Computed values

With optB88-vdW, we obtain for the vanadium molybdenum boride VMo₃B₄ in Cmc2₁, no. 36 (Cmc21 configuration, 50% heteroatomic pairs) a density of states within about 0.4 eV of the Fermi level of 0.538 states/eV per atom.

With PBEsol+SOC, we obtain for the scandium palladium antimonide ScPd₂Sb in P6₃/mmc, no. 194 a density of states within about 0.4 eV of the Fermi level of 0.555 states/eV per atom and an energy relative to the Fm-3m structure of 20.25 meV/atom.

With TM, we obtain for Li9Mg2CoO3 in P-3m1 a density of states within about 0.4 eV of the Fermi level of 0.381 states/eV per atom, a spin polarisation near the Fermi level of -23.51 % and a largest spin moment on one atom of 1.754 μB.

Calculations on C10H6Cl2AuI4N2 in P-1 (-3% biaxial strain in the (001) plane) with r2SCAN+D3(BJ) yield a density of states within about 0.4 eV of the Fermi level of 0.112 states/eV per atom, an energy relative to the unstrained cell of 1.566 meV/atom and a mean in-plane stress, positive in tension of -0.464 GPa.

Calculations on the cobalt nickel silicide CoNi₃Si₈ in Cmmm, no. 65 (+2.25% biaxial strain in (010), no Poisson relaxation) with LAK yield a density of states within about 0.4 eV of the Fermi level of 0.176 states/eV per atom.

With r2SCAN+SOC, we obtain for TiRh in Pmma a density of states within about 0.4 eV of the Fermi level of 0.920 states/eV per atom.

With DFT (r2SCAN), we obtain for Ru7Ge3Si in P-6m2 a density of states within about 0.4 eV of the Fermi level of 0.773 states/eV per atom, a spin polarisation near the Fermi level of -11.46 % and a largest spin moment on one atom of 1.260 μB.

Calculations on the Co-Cu-Al compound CoCu₆Al₇ in P2/m, no. 10 (-0.75% (001) biaxial strain) with DFT-PBEsol (remark: doubtful: the k-mesh, or the interpolation on it, may be too coarse) yield a density of states within about 0.4 eV of the Fermi level of 0.252 states/eV per atom.

Calculations on the Fe-Pt compound FePt₃ in P4/mmm, no. 123 with PBEsol+SOC yield a density of states within about 0.4 eV of the Fermi level of 0.972 states/eV per atom, a largest spin moment on one atom of 3.194 μB and a largest orbital moment on one atom, in size of 0.037 μB. In the lab, FePt3 (Cu3Au type, Pm-3m) shows an ordered moment of 3.3 μB (for Fe, 0 K, saturation moment).

With BEEF-vdW, we obtain for Se₃Ta₄TeZr₄ in I4mm, no. 107 a density of states within about 0.4 eV of the Fermi level of 0.657 states/eV per atom.

With DFT-PBEsol, we obtain for AlAsBaO₈P in P3m1, no. 156 a density of states within about 0.4 eV of the Fermi level of 0.531 states/eV per atom.

With DFT (r2SCAN), we obtain for the Mn-In-Ga-Al compound Mn₆InGa₃Al₂ in Cm, no. 8 a density of states within about 0.4 eV of the Fermi level of 0.513 states/eV per atom, a spin polarisation near the Fermi level of -25.40 % and a largest spin moment on one atom of 3.028 μB.

Calculations on CeAgCd2 in P42/mmc with DFT (r2SCAN) yield a density of states within about 0.4 eV of the Fermi level of 0.864 states/eV per atom, a spin polarisation near the Fermi level of 34.70 % and a largest spin moment on one atom of 1.214 μB.

Calculations on Mo₃ReS₆Te₂ in Imm2, no. 44 with N12 yield a density of states within about 0.4 eV of the Fermi level of 0.319 states/eV per atom.

Calculations on C₄Ge₃Pb₂Si₅ in R3m, no. 160 (at 1 GPa) with DFT (r2SCAN) yield a density of states within about 0.4 eV of the Fermi level of 0.171 states/eV per atom.

With r2SCAN+SOC, we obtain for the hafnium gallium oxide Hf₄GaO₈ in F-43m, no. 216 (-1.5% (001) biaxial strain) a density of states within about 0.4 eV of the Fermi level of 0.220 states/eV per atom, an energy relative to the unstrained cell of 2.443 meV/atom and a mean in-plane stress, positive in tension of -1.534 GPa.

Calculations on IrCo6Ti5 in Cmmm with DFT-PBEsol yield a density of states within about 0.4 eV of the Fermi level of 0.916 states/eV per atom.

With DFT (r2SCAN), we obtain for the cobalt indium manganese sulfide Co₂In₃MnS₈ in R-3m, no. 166 a density of states within about 0.4 eV of the Fermi level of 0.183 states/eV per atom, a spin polarisation near the Fermi level of 59.98 % and a largest spin moment on one atom of 4.030 μB.

With BLYP, we obtain for CNNbTa in P2₁/m, no. 11 a density of states within about 0.4 eV of the Fermi level of 0.306 states/eV per atom.

Calculations on the Pd-Au-In compound PdAu₂In₆ in C2/m, no. 12 (ordered, space group C2/m) with DFT (r2SCAN) yield a density of states within about 0.4 eV of the Fermi level of 0.332 states/eV per atom and an energy relative to the Immm order of -0.401 meV/atom.

With DFT-PBEsol, we obtain for the indium germanide In₇Ge₅ in Pmm2, no. 25 a density of states within about 0.4 eV of the Fermi level of 0.409 states/eV per atom.

Calculations on GeMo₂Nb₄Si₃ in Amm2, no. 38 with r2SCAN+D3(BJ) yield a density of states within about 0.4 eV of the Fermi level of 0.578 states/eV per atom.

Calculations on LaCe2Sn3Bi6 in C2/m with DFT (r2SCAN) yield a density of states within about 0.4 eV of the Fermi level of 1.347 states/eV per atom.

Calculations on Ag₂AuBa₃Mg₆Pt₃ in Fmm2, no. 42 with DFT-PBEsol (remark: doubtful: the average over energy may be far from the value at the Fermi level itself, and can even change the other way) yield a density of states within about 0.4 eV of the Fermi level of 0.434 states/eV per atom.